Te-substituted Pca2₁ HfO2, 12.5% of cation sites, no applied stress, random alloy modelled by one Hf28Te4O64 SQS, single-domain, axis convention: 1 the longest axis, 3 parallel to P on the fluorite-referenced branch / LDA (remark: not checked against measurements) / C11: 389 GPa / C22: 374 GPa / C33: 370 GPa / C23: 134 GPa / C13: 131 GPa / C12: 169 GPa
amorphous Ga-Zn oxide (Ga:Zn = 2:1), O atom (bonded to 2 Ga and 1 Zn; 1.71 Å from the defect) at interstitial H (charge -1; as a hydroxyl; nearest metals Zn at 2.4 Å, Zn at 2.5 Å, Zn at 2.6 Å, Zn at 2.8 Å and Ga at 2.8 Å) / r2SCAN (remark: such values missed their lab check; a learned potential made the glass; metals trap two of the electrons, and in HSE06 such forms are almost never as stable as charge +1; includes a lasting rearrangement of the glass) / NQCC C_Q for ¹⁷O: 4.19 MHz / electric-field-gradient (EFG) asymmetry η: 0.48
pristine am-InGaZnO4 surface, surface Zn atom (bonded to 3 O, and to N of the adsorbate; 1.6 Å below the adsorbate-free surface's top heavy atom) beside reacted SiH3(NMe2) (split into C2H8NSi (on O and Zn) and H (on Ga)), adsorbed at an areal density of 0.86/nm² / PBEsol ΔSCF on r2SCAN+rVV10 geometries (remark: its lab check passed, but had no case like this; one small patch, and a learned potential made the glass; its calibration, in a metal, may not carry over; other products may be lower) / Zn 2p3/2 BE (vs. E_vac of the adsorbate-free surface, one-point calibration to experiment): 1027.15 eV
N,N'-dimethylacetamidine adsorbed on α-cristobalite SiO2(101) with 4.9 single silanols per nm², coverage 0.61 per nm², reacted: C4H11N2 (with H from the surface, unbound) / HSE06-D3//r2SCAN+rVV10 (remark: the same calculation in r2SCAN+rVV10 missed its lab check; other products may be lower) / reactive chemisorption energy, gas-phase reference (negative = exothermic): -1.30 eV
Ti + Rh system (two neutral atoms in free space), lowest state identified, atoms colliding head-on, vs. initial relative kinetic energy / scalar-relativistic ωB97M-V (remark: not checked against measurements) / distance of closest approach at 1 eV: 1.553 Å / distance of closest approach at 3 eV: 1.502 Å / distance of closest approach at 10 eV: 1.386 Å / distance of closest approach at 30 eV: 1.223 Å / distance of closest approach at 100 eV: 1.004 Å / distance of closest approach at 300 eV: 0.799 Å
amorphous Ga2O3 (a-Ga2O3), O atom (neighbours Ga at 1.83 Å (which has 4 O), Ga at 1.84 Å (4 O), Ga at 1.86 Å (4 O); 2.45 Å from the defect) at an O vacancy holding one H (charge +1; as H on metal; the missing O was bonded to 3 Ga; nearest metals Ga at 1.8 Å, Ga at 1.8 Å, Ga at 2.6 Å, Ga at 3.1 Å and Ga at 3.4 Å) / LAK ΔSCF on r2SCAN geometries (remark: not checked against measurements; a learned potential made the glass; without the cell's charged background, about 0.2 eV higher per unit of positive charge) / O 1s XPS binding energy shift vs. the mean over O atoms in the defect-free film: 0.64 eV
bare m-HfO2(001) surface, C atom (bonded to 2 H, O and C) of intact adsorbed EtOH, adsorbed at an areal density of 0.95/nm² / r2SCAN ΔSCF on r2SCAN+rVV10 geometries (remark: not checked against measurements; the surface is metastable, as it has a lower form; at best metastable, as a reacted form is lower) / core-level C 1s binding-energy shift (relative to C bonded to 2 H, O and C in gaseous EtOH): 0.25 eV / initial-state part of the C 1s shift (relative to C bonded to 2 H, O and C in gaseous EtOH): 1.59 eV / final-state (screening) part of the C 1s shift (relative to C bonded to 2 H, O and C in gaseous EtOH): -1.34 eV
gas-phase reaction RuO2Cl2⁻ → RuOCl2⁻ + O / ωB97M-V//ωB97X-D3(BJ) (remark: not checked against measurements; unsure, as CCSD(T) disagrees) / D(0 K): 3.94 eV
a stack of SiO2 on the polar faces of GaN, interface 2, the N face, (000-1), of GaN against SiO2 / HISS (remark: one small model of the interface; the same calculation in HSE06 missed its lab check) / energy by which the VBM of amorphous SiO2 lies below the VBM of GaN: 1.29 eV / conduction band offset, E_C(a-SiO2) − E_C(GaN): 3.20 eV
unpassivated, adsorbate-free Si(001) surface, 2×1, reaction PH3(g) → PH2* + H* (dissociative adsorption; PH2 goes to the Si atom and H to the P atom) at the two atoms of one dimer (bare Si and bare P), 2.36 nm² surface cell / transition-state theory on r2SCAN+rVV10 (remark: this method missed its lab check on barriers; a lower path may exist) / log rate (base 10, s⁻¹ per free site) with the gas at 1 Torr as the initial state, at 400 °C: 3.0 / log rate (base 10, s⁻¹ per free site) with the gas at 1 Torr as the initial state, at 600 °C: 2.9 / log rate (base 10, s⁻¹ per free site) with the gas at 1 Torr as the initial state, at 800 °C: 2.9 / log rate (base 10, s⁻¹ per free site) with the gas at 1 Torr as the initial state, at 1000 °C: 2.9
amorphous mixed oxide of indium, gallium and zinc in the atomic proportions 3:1:2, Zn atom (neighbours O at 1.95, 1.96, 2.00 and 2.08 Å; nearest metal Zn at 2.97 Å; 2.32 Å from the defect) at interstitial H (charge +1; as a hydroxyl; nearest metals Zn at 2.3 Å, Zn at 2.3 Å, In at 2.6 Å, In at 2.9 Å and In at 3.0 Å) / HSE06 ΔSCF on r2SCAN geometries (remark: not checked against measurements; a learned potential made the glass; without the cell's charged background, about 0.2 eV higher per unit of positive charge) / Zn 2p XPS binding energy shift vs. the mean over Zn atoms in the defect-free film: 0.42 eV
wurtzite-structure GaN with 16.7% of its cation sites occupied by Sc, zero external stress, random alloy modelled by one Ga40Sc8N48 SQS / r2SCAN+rVV10 / lattice parameter a: 3.235 Å / cell parameter c: 5.196 Å
RuOF4 on the (0001) surface of ruthenium / RPBE//rev-vdW-DF2 (remark: the same calculation in rev-vdW-DF2 missed its lab check on binding energies) / harmonic ΔG_ads at 200 °C, 10 Pa: -1.65 eV / harmonic ΔG_ads at 300 °C, 10 Pa: -1.38 eV / harmonic ΔG_ads at 400 °C, 10 Pa: -1.11 eV
wurtzite GaN (P6_3mc, #186), vacancy-fluorine pair (VGa–FN), charge +1, spin 1, about Cs symmetry, nucleus: Ga with 4 N at 1.93 to 1.94 Å, 1.93 Å from the atom with the most spin, mean of 2 alike / HSE06 (remark: the ground state is unsure; the isotropic part lacks core polarization) / ⁶⁹Ga A-tensor eigenvalue of least magnitude: -44.7 MHz / intermediate-magnitude principal value of the ⁶⁹Ga hyperfine tensor: -50.1 MHz / gallium-69 hyperfine parameter along the principal axis of strongest coupling: -51.6 MHz
reaction Mo((CH3)3CN)2(N(CH3)2)(NH3)* → Mo((CH3)3CN)2(N(CH3)2)* + NH3* on Mo/N-terminated β-Mo2N(001) / optB88-vdW//rev-vdW-DF2 (remark: this method puts whole depositions too far uphill; the program warned about an electronic state) / reaction energy with each species adsorbed separately: -0.60 eV
amorphous In-Ga-Zn oxide (In:Ga:Zn = 1:3:6), O atom (neighbours Ga at 1.93 Å (which has 4 O), Zn at 2.00 Å (4 O), Zn at 2.00 Å (4 O), In at 2.51 Å (5 O); 2.87 Å from the defect) at an O vacancy (charge +2; the missing O was bonded to 1 In and 2 Zn; nearest metals In at 2.3 Å, Zn at 2.6 Å, Zn at 2.9 Å, Zn at 2.9 Å and Zn at 3.1 Å) / LAK ΔSCF on r2SCAN geometries (remark: not checked against measurements; a learned potential made the glass; without the cell's charged background, about 0.2 eV higher per unit of positive charge) / O 1s XPS binding energy shift vs. the mean over O atoms in the defect-free film: 0.35 eV
Cu3Au-type Ir3Zr, monocrystalline with (110) top facet, current flow along [001], zero surface specularity / r2SCAN + a Boltzmann size-effect model (remark: not checked against measurements; its bulk resistivity comes from a calculation that missed its lab check) / line resistivity at 295 K (5 nm CD, aspect ratio 1): 26.5 uOhm cm / line resistivity at 295 K (10 nm CD, aspect ratio 1): 17.8 uOhm cm / line resistivity at 295 K (20 nm CD, aspect ratio 1): 13.4 uOhm cm
Cu atom dissolved interstitially in amorphous TeO2, charge state +2, E_F at midgap, averaged over the lowest-energy site of each cell / r2SCAN+rVV10 on r2SCAN geometries (remark: not checked against measurements; a learned potential made the glass) / E_sol (ref. bulk Cu): 0.61 eV / solution energy relative to a free Cu atom: -3.53 eV
a-In-Zn-O (cation ratio In:Zn = 2:1), O atom (bonded to 1 In and 3 Zn; 3.28 Å from the defect) at an O vacancy (charge 0; the missing O was bonded to 3 In; nearest metals In at 1.4 Å, In at 2.1 Å, In at 2.4 Å, In at 3.3 Å and In at 3.3 Å) / r2SCAN (remark: such values missed their lab check; a learned potential made the glass) / NQCC C_Q for ¹⁷O: 2.01 MHz / electric-field-gradient (EFG) asymmetry η: 0.64
O⁻ formation from gas-phase NCO⁻ by neutral loss of CN, parent molecule: the neutral radical of the isocyanato ligand / ωB97M-V//ωB97X-D3(BJ) (remark: not checked against measurements; unsure, as CCSD(T) disagrees) / D(0 K): 8.18 eV
4H-SiC, vacancy-vacancy pair (VSi–VC), 4H polytype, charge +1, spin 3/2, on the hexagonal site of C and the hexagonal site of Si, about C3v symmetry, nucleus: C with 4 Si at 1.88 to 1.89 Å, 2.91 Å from the atom with the most spin, mean of 6 alike / HSE06 (remark: a state with opposed spins is lower; not HSE06's ground state) / carbon-13 contact hyperfine coupling: 6.66 MHz / axial component b of the carbon-13 hyperfine tensor (A∥ = a + 2b): 1.62 MHz / Voronoi atomic spin population ρ: 0.043 electrons / spin-up minus spin-down s occupation in the atom's PAW sphere: 0.004 electrons / atomic p spin population ρ_p (PAW sphere): 0.024 electrons
initially bare InP(110), after adsorbing 4.1 HF per nm², 1.47 nm² cell / r2SCAN+rVV10 (remark: a rebuilt layer, which a real surface needn't reach) / N_broken (back bonds, per cell): 2
bare (110) face of tungsten, reaction MoF6 → MoF5* + F* at a full inhibitor layer of acetic acid (bound by AcOH → C2H3O2* + ½ H2; 7.4 per nm²), less one molecule per cell,, 1.48 nm² supercell / rev-vdW-DF2//r2SCAN+rVV10 (remark: not checked against measurements; a product has no bond to the surface, and might desorb) / ΔE, separated reactants → adsorbed products: -1.80 eV
trigonal YOF, carbon atom occupying a fluorine lattice site (CF) / r2SCAN with HSE06 band edges / zero-phonon line (ZPL) for electron capture at q = +3: 3.46 eV / d_FC (electron capture, initial charge state +3): 1.91 eV / average phonon energy ⟨ħω⟩ for electron trapping at a defect of charge +3: 76 meV / classical ΔE_b for nonradiative electron capture at charge +3: 0.32 eV / emission linewidth at room temperature for electron capture by the +3 charge state: 0.95 eV
Mo(110), with half a layer of O in threefold hollows (2×1), C atom (in C2H6N; bonded to 3 H and N; one of 2 alike) of reacted Hf(NMe2)4 (split into C6H18HfN3 (on Mo and O) and C2H6N (on Mo)), coverage 0.89 per nm² / r2SCAN ΔSCF on r2SCAN+rVV10 geometries (remark: not checked against measurements; other products may be lower) / C 1s core-level shift relative to C bonded to 3 H and N in gas-phase Hf(NMe2)4 (adsorbate-free surface's work function added): -0.68 eV / initial-state contribution to ΔE_B(C 1s), referred to the vacuum level by adding the adsorbate-free slab's work function, relative to the C site with one N and 3 H neighbors in Hf[N(CH3)2]4(g): 1.51 eV / final-state (screening) part of the C 1s shift (relative to C bonded to 3 H and N in gaseous Hf(NMe2)4, after adding the adsorbate-free surface's work function): -2.19 eV
the gas-phase reaction VMe4 + NH3 → VMe3(NH2) + CH4 / PBE0-D3(BJ) (remark: not checked against measurements; the barrier from the reactants' complex may be much higher) / ΔH‡ (298 K), one step, relative to separated reactants: 59.9 kJ/mol / entropy change from separated reactants to the transition state of one step (298 K, 1 bar): -154 J/(mol K)
Rh (Fm-3m), in shear on (111) along [-1-12], other stresses relaxed / r2SCAN / τ_true(γ = 21%): 20.8 GPa / τ_true(γ = 24.5%): 20.3 GPa
organosilicate glass (SiCOH) with two methyl groups to three Si (modelled as Si27C18O45H54), reaction Si-CH3 + HBr → Si-Br + CH4 of one molecule with one Si-CH3 bond, at the bond with the lowest transition state found / r2SCAN+rVV10 (remark: barely checked against measurements; the glass is a bond-switching model; probably about 0.2 eV too low, to judge by coupled cluster on molecules) / E_a (from the molecule's lowest state next to the bond): 1.53 eV
the gas-phase dissociation Re(OH)3 → Re(OH)2 + OH / CCSD(T)//ωB97X-D3(BJ) (remark: not checked against measurements; includes a large, rough spin-orbit shift; a ground state's spin is unsure) / BDE(0 K): 4.03 eV
gaseous BiCl, name: bismuth monochloride / ωB97M-V//ωB97X-D3(BJ) (remark: not checked against measurements) / IP_vert: 8.21 eV / adiabatic IE: 8.17 eV / vertical electron affinity: 1.52 eV / adiabatic electron affinity EA_ad: 1.73 eV / vertical detachment energy of the anion: 1.75 eV
adsorbed Ti(N(CH3)2)Cl2 on the aluminum-terminated (110) surface of Al3Ti / rev-vdW-DF2 / net adsorbate charge (Bader partitioning of the electron density): -0.80 e / Δφ on adsorption at 1.4 nm² per adsorbate: -0.14 eV / highest harmonic wavenumber of the adsorbate: 3000 cm⁻¹
pristine TiN(100), ordered monolayer of the amine C18H39N (R-NH2 → RNH2*, R = octadecyl), surface density 3.2 molecules per nm², 2 in each cell / rev-vdW-DF2 (remark: this kind of calculation missed its lab check; such tilts were far too large) / mean tilt angle θ of the tails relative to the surface normal: 56.5 deg